Calculated properties

Calculations on the (S_{As}–Zn_{Ga}) defect complex in CuAu-type In0.5Ga0.5As (mostly random alloy modeled as a (001) monolayer superlattice of In and Ga, 0 charge state, Cs point symmetry) with HSE06 at r²SCAN's lattice yield a d(S–Ga) at the defect (64-atom host supercell, 1 k-point) of 2.462 Å.